Computed values

tetragonal GeTe<sub>2</sub> (110) [I-42d, #122], 20.5 Å film | SCAN+rVV10 (remark: doubtful: it includes the strain energy of another functional's geometry) | surface energy: 0.45 J/m2
SrMgLaIn [F-43m], (110) surface, 11.2 Å film | r2SCAN+rVV10 | surface energy: 0.80 J/m2
rhombohedral InGaNAs (11-20) [R3m, #160], 3.7 Å film | PET-OMat-S (machine-learned potential) | surface energy: 0.19 J/m2
monoclinic KGeF<sub>2</sub>Cl (010) [P2<sub>1</sub>/m, #11], 11.7 Å film | vdW-DF2 (remark: doubtful: it includes the strain energy of another functional's geometry) | surface energy: 0.19 J/m2